DFT results

rev-vdW-DF2 predicts that Ir(100) with adsorbed CH3CHCHCH2 has a minimum adsorbate–surface C–Ir distance of 2.13 Å and a longest C–C bond in the adsorbed species of 1.51 Å.